Simulation summary

HfGaAl (P4/nmm), (100) surface, 9.6 Å film; DFT (PBEsol); D(E) averaged from about 0.2 eV below to about 0.2 eV above E_F: 0.595 states/eV per atom
TaRu3Al2 (P4/mmm); DFT (r2SCAN); volume per atom: 14.2 A^3/atom
trigonal Co2AuCuSn4 (11-20) (P-3m1, No. 164), thickness t = 10.1 Å; PET-OMat-S (machine-learned potential); surface energy γ: 0.98 J/m^2
tetragonal MnGa2O4 (I-4, No. 82), neutral vacancy on the Ga sublattice (site 1 of 2), supercell size: 35 atoms; DFT (r2SCAN); mean outward relaxation of the nearest neighbours around the defect: 0.418 Å; maximum atomic displacement in the host lattice: 0.487 Å
tetragonal CaMgSb (100) (I4/mmm, No. 139), thickness t = 8.8 Å; DFT (LDA) (remark: doubtful: it includes the strain energy of another functional's geometry); surface energy γ: 1.00 J/m^2
rhombohedral Sc2Co3Al (R-3m, No. 166), neutral Co antisite on the Al site, supercell size: 24 atoms; hybrid DFT (HSE06); spin polarisation in the vicinity of the Fermi level: -0.36 %; total magnetization of the cell: 12.26 μB; maximum site-projected spin moment: 1.932 μB
tetragonal YPdBC (100) (P4/nmm, No. 129), thickness t = 7.4 Å; BEEF-vdW (remark: doubtful: it includes the strain energy of another functional's geometry); surface energy γ: 1.69 J/m^2
Cs2KCrBr6 (Fm-3m), (110) surface, 15.7 Å film; r²SCAN+rVV10; E_vac − E_VBM: 6.08 eV